Computed values

monoclinic Li3Fr2I2Br3 [C2/m] was studied in SOGGA (remark: doubtful: the cell and its end members may not have kept one structure), where its enthalpy of mixing ΔH_mix from the C2/m end members Fr2Li3I5 and Fr2Li3Br5 equals 3.105 meV per atom.